Simulation summary

vicinal Ru(10$\bar{1}$5) surface covered by a layer of atomic O, O areal density 4.9 atoms nm⁻²
functional: rev-vdW-DF2
remark: this method missed its lab check on pure metals
reaction energy per O atom for H$_2$O(g) → O* + H$_2$(g), negative if exothermic: -0.60 eV